Calculated properties

* second transition state in the aqueous cleavage of the Si-O bond of Si(OH)F2-OSiH3 (a cluster model of SiO2) by F⁻ with NH4⁺, 3 further explicit waters, etchant at 1 mol/L, its parts already together, associative path; at this point: Si-O forms: B3LYP-D4/C-PCM r(Si–O_leaving) 1.665 Å, imaginary frequency magnitude 64 cm⁻¹, incipient Si–O bond length 2.804 Å, ∠(forming bond, bond to LG) 177 °
* two-atom system of uncharged Be and Re in free space, lowest electronic state found, positive if the Re end is positive: scalar-relativistic r²SCAN dipole moment μ at an interatomic distance of 1 Å 2.58 D, dipole moment μ at an interatomic distance of 1.1 Å -0.52 D, dipole moment μ at an interatomic distance of 1.2 Å 0.38 D, dipole moment μ at an interatomic distance of 1.3 Å 0.82 D, dipole moment μ at an interatomic distance of 1.4 Å 0.82 D, dipole moment μ at an interatomic distance of 1.5 Å 0.60 D